First-principles data

DFT (PBEsol) gives monoclinic Sr3CuPtO6 [C2/c] a magnetization M of 0.09 μB/atom.
DFT (PBEsol) predicts that tetragonal CoAg [P4/nmm] (lattice fixed to that of CoPt) has a magnetization M of 0.78 μB/atom.
DFT (r2SCAN) gives cubic HfPdNiGa [F-43m] (lattice fixed to that of TiPdNiGa) a magnetization M of 0.00 μB/atom.
TM gives tetragonal Fe2PtNi3 [P4/mmm] a magnetization M of 1.26 μB/atom.
hybrid DFT (HSE06) gives Fe4Ni3Mn [Pmmm] (remark: doubtful: it relaxed to a cell whose proportions differ from the given one's by over 8%) a magnetization M of 2.33 μB/atom.
DFT (PBEsol) gives trigonal Pb3Mn5S8 [P3m1] (remark: not the ground state) a magnetization M of 1.50 μB/atom.
DFT (PBEsol) gives LaCuF6 [R-3m] (on the lattice of AcCuF6) a magnetization M of 0.25 μB/atom.
hybrid DFT (HSE06) predicts that cubic Cr4AgHgSe8 [F-43m] has a magnetization M of 0.80 μB/atom.